| crystal | case | theory | remark | solution energy (taking up rock-salt YN and giving off wurtzite GaN) [eV per Y] | magnitude of the change in the vacuum-level step ΔE_vac due to doping [eV] |
|---|---|---|---|---|---|
| substrate-free film of 6 cation layers cut parallel to (10-10) from a wurtzite-type GaN crystal (P63mc) | 2x1 cell, bare film, Y-doped at 1 Ga sites, cell area 33 Å², dopants in the central layers | PBEsol on r²SCAN+rVV10 geometries | not checked against measurements | 1.394 | 0.18 |